First-principles data

Task: estimate the B3LYP-D4/C-PCM result for the second intermediate in the aqueous cleavage of the Y-O bond of Y(OH)2(H2O)-OSi(OH)3 (a cluster model of a silicate of Y) by H3PO4 (3 further explicit waters, etchant at 1 mol/L, a path on which the metal first binds the new group; at this point: with the bond whole and a new group other than water on the metal).
Answer: length of the Y–O bond to the leaving group 2.188 Å